Computed values

At the r2SCAN level, interstitial Mo in monoclinic HfO2 (P21/c) (net spin 1 μB at charge +1 and 0 μB at charge 0) (remark: the spin is unsure) shows a mass-weighted displacement ΔQ between the charge states (+1/0) of 2.53 amu^½ Å and a largest displacement of an atom between the charge states (+1/0) of 0.14 Å. At the r2SCAN level, Cd_Si in β-silicon nitride (overall spin moment 2 μB when the defect charge is 0, 1 μB when it is -1) (remark: the spin is unsure) shows a mass-weighted displacement ΔQ between the charge states (0/-1) of 0.63 amu^½ Å and a largest displacement of an atom between the charge states (0/-1) of 0.06 Å.